First-principles data

We ran HSE06 on a defect pair of a scandium-for-gallium substitution and a gallium-site vacancy (ScGa–VGa) in GaN (charge -1, spin 1, about Cs symmetry, nucleus: Ga with 4 N at 1.85 to 1.98 Å, 3.31 Å from the atom with the most spin, mean of 2 alike) (remark: the isotropic part lacks core polarization) and found that its isotropic ⁶⁹Ga hyperfine coupling a is -5.65 MHz and its axial ⁶⁹Ga hyperfine coupling b (A∥ = a + 2b) is -0.22 MHz.
We ran PBEsol on HSE06 geometries on an osmium-for-gallium substitution (OsGa) in monoclinic Ga2O3 (charge +2, spin 3/2, on the Ga site with 6 O at a mean 2.00 Å, about Cs symmetry, nucleus: Ga with 4 O at 1.81 to 1.90 Å, 3.41 Å from the atom with the most spin, mean of 2 alike) (remark: the isotropic part lacks core polarization) and found that its isotropic ⁶⁹Ga hyperfine coupling a is 17.8 MHz and its axial ⁶⁹Ga hyperfine coupling b (A∥ = a + 2b) is 1.76 MHz.
We ran r²SCAN on HSE06 geometries on an iridium interstitial defect (Ir(i)) in GaAs (charge +2, spin 1/2, about Cs symmetry, nucleus: Ga with 4 As at 2.44 to 2.47 Å, 4.1 Å from the atom with the most spin, mean of 2 alike) (remark: the isotropic part lacks core polarization; in a test radical the isotropic part was over 25% off the all-electron value) and found that its isotropic ⁶⁹Ga hyperfine coupling a is 90.1 MHz and its axial ⁶⁹Ga hyperfine coupling b (A∥ = a + 2b) is 7.76 MHz.
When a gold-for-gallium substitution (AuGa) in InGaZnO4 (space group P2/m) (Ga and Zn ordered in rows, charge -1, spin 1/2, about Cs symmetry, nucleus: Ga with 5 O at 1.91 to 1.97 Å, 3.12 Å from the atom with the most spin) is calculated with DD-PBE0 on HSE06 geometries (remark: the isotropic part lacks core polarization), the isotropic ⁶⁹Ga hyperfine coupling a is -23.8 MHz and the axial ⁶⁹Ga hyperfine coupling b (A∥ = a + 2b) is 0.58 MHz.